Calculated properties

monoclinic zirconia, Cl–N complex (Cl_O–N_O), charge -1, spin 1/2, on the O site with 4 Zr at a mean 2.21 Å and the O site with 3 Zr at a mean 2.09 Å, about C1 symmetry, nucleus: Zr with 6 O at 2.10 to 2.28 Å and 1 Cl at 2.42 Å, with the most spin; HSE06 (remark: not checked against measurements); quadrupole coupling eQVzz/h of ⁹¹Zr: -24.0 MHz; field-gradient asymmetry η: 0.38